Simulation summary

Crystal, Symmetry, System, Theory, Remark, Result
Hf3TiS5Se3, P3m1, "Nb substituting for Ti, 1 in 4", PBE+D3(BJ), -, computed occupied-unoccupied gap 0.000 eV
C2 Si1, P3m1, "Ga replacing C (site 4 of 4), 6.25% Ga doping", r2SCAN meta-GGA, -, computed occupied-unoccupied gap 0.000 eV
Hg4Te3Se, P-43m, "S substituting for Se, 1 in 4", r2SCAN meta-GGA, -, computed occupied-unoccupied gap 0.000 eV
RuNiSi2, Pmn21, "neutral Ru-on-Ni antisite, 32-atom cell", DFT-LDA, -, computed occupied-unoccupied gap 0.000 eV
ordered Cd₀.₁₂₅Zn₀.₈₇₅S, P3m1, "Ag replacing Cd, 1 in every 4 substituted", r2SCANh, -, computed occupied-unoccupied gap 0.000 eV
ordered GaAs₀.₄Sb₀.₆, Cm, -, PBE+D3, -, computed occupied-unoccupied gap 0.000 eV
Ge1 Si13, R3m, "neutral vacant Si site (site 10 of 13), 42-atom simulation cell", HSEsol, doubtful, computed occupied-unoccupied gap 0.000 eV; total spin moment ms of the cell 0.500 Bohr magnetons; highest spin moment of any atom 0.109 Bohr magnetons
ordered Ta₀.₅Nb₀.₅P, P1, "As replacing P (site 3 of 4), 1 in every 12 substituted", HSE06 hybrid DFT, -, computed occupied-unoccupied gap 0.086 eV
pilsenite (Bi₄Te₃), -, "P replacing Te (3-fold site), 1 in every 12 substituted", PBE+D3(BJ), -, computed occupied-unoccupied gap 0.000 eV
S2 Se2 Sn1 Ti1, P3m1, "neutral vacant Se site (next to 3 Ti), 24-atom simulation cell", rev-vdW-DF2, -, computed occupied-unoccupied gap 0.000 eV
GaAlPAs, Pmm2, "neutral As-on-Al antisite (site 3 of 3), 24-atom cell", vdW-DF-cx, -, computed occupied-unoccupied gap 0.000 eV
WMoSTe3, P3m1, "neutral Te interstitial, 24-atom cell", r2SCAN+rVV10, -, computed occupied-unoccupied gap 0.000 eV